Calculated properties

With LAK on r2SCAN geometries, we obtain for an In atom (bonded to 5 O at 2.08 to 2.24 Å) in non-crystalline In2O3 (undefected host, quenched structure no. 2) (remark: such values missed their lab check, which had only other elements; a learned potential made the glass) a quadrupole coupling C_Q of ¹¹⁵In of 362 MHz.
With HSE06 on r2SCAN geometries, we obtain for an In atom (bonded to 5 O; 2.66 Å from the defect) at interstitial H (charge +1; as a hydroxyl; nearest metals Ga at 2.5 Å, In at 2.7 Å, In at 2.7 Å, In at 2.8 Å and Zn at 3.1 Å) in amorphous InGaZnO4 of low density (5.53 g/cm³) (remark: such values missed their lab check, which had only other elements; a learned potential made the glass) a quadrupole coupling C_Q of ¹¹⁵In of 103 MHz.
With DFT-r2SCAN, we obtain for an In atom (neighbours O at 2.03, 2.09, 2.13, 2.19 and 2.30 Å; nearest metal Ga at 2.83 Å; 2.17 Å from the defect) at an O vacancy (charge +2; the missing O was bonded to 1 In and 2 Ga; nearest metals In at 2.2 Å, Ga at 2.7 Å, Ga at 2.8 Å, In at 3.3 Å and Ga at 3.5 Å) in amorphous In-Ga-Zn oxide (In:Ga:Zn = 1:4:1) (remark: such values missed their lab check, which had only other elements; a learned potential made the glass) a quadrupole coupling C_Q of ¹¹⁵In of -307 MHz and a field-gradient asymmetry η of 0.60.
With LAK on r2SCAN geometries, we obtain for an In atom (neighbours O at 2.15, 2.15, 2.16, 2.18, 2.20 and 2.25 Å; nearest metal Ga at 3.14 Å; 2.71 Å from the defect) at interstitial H (charge +1; as a hydroxyl; nearest metals Zn at 2.2 Å, Zn at 2.3 Å, In at 2.7 Å, In at 2.7 Å and In at 2.8 Å) in amorphous In-Ga-Zn-O (In:Ga:Zn = 4:1:1) (remark: such values missed their lab check, which had only other elements; a learned potential made the glass; includes a lasting rearrangement of the glass) a quadrupole coupling C_Q of ¹¹⁵In of 85 MHz and a field-gradient asymmetry η of 0.54.